Calculated properties

With binary-encounter-Bethe (BEB) theory on Hartree-Fock orbitals with an ωB97M-V threshold, we obtain for gaseous Cu(nacnac)(C2H4) (name: (N,N'-dimethyl-2,4-pentanediiminato)(ethylene)copper) (remark: not checked against measurements) a total EI cross section (50 eV) of 25.3 Å², a total EI cross section (70 eV) of 27.6 Å², a total EI cross section (100 eV) of 27.7 Å², a total EI cross section (200 eV) of 23.2 Å², a total EI cross section (500 eV) of 14.3 Å² and a total EI cross section (1000 eV) of 8.92 Å².

With RPBE//rev-vdW-DF2, we obtain for the elementary step Al(CH3)Cl* → Al(CH3)* + Cl* on the Al/Cu-terminated η2-CuAl(001) surface, with cell axes ordered b < c < a (remark: this method puts whole depositions too far uphill) a reaction energy for separately adsorbed reactants and products of -0.05 eV.